DFT results

| formula | symmetry | system | functional | result | expt. |
|---|---|---|---|---|---|
| cooperite (PtS) | - | (101) surface plane | r2SCAN | surface energy 0.93 J/m² | - |
| As6 Be2 Zn7 | P-1 | - | HSE06 | calculated band gap 0.99 eV | - |
| Y5In2O2 | Imma | - | r2SCAN | phonon-limited resistivity at 300 K along the best direction in r2SCAN, with any correction for spin-orbit coupling 71.19 μΩ cm | - |
| Ag1 Au1 Na4 | P4/mcc | (110) surface plane | r2SCAN | surface energy 0.38 J/m² | - |
| Pt5Si3 | C2/m | (001) surface | r2SCAN | surface energy 1.17 J/m² | - |
| Rh2 Se4 Zn1 | Fd-3m | - | r2SCAN+rVV10 | density 6.91 g/cm³; energy above competing phases 17 meV/atom; cohesive energy 4.04 eV/atom | - |
| RbLuF4 | P21/m | - | r2SCAN, of the electrons alone, at long wavelengths | birefringence 0.022; refractive index 1.471 | - |
| calciborite (CaB2O4) | - | - | r2SCAN | energy of formation -2.93 eV per atom | CaB2O4 (Pbcn): formation enthalpy = -2022.1 kJ/mol, or -2.994 eV/atom (298 K) |